Calculations on η-N3Ta2 (element: N) with r²SCAN, with a core hole yield a mean N 1s binding energy with a core hole of 396.46 eV and a range of the N 1s binding energies over the sites of 0.49 eV.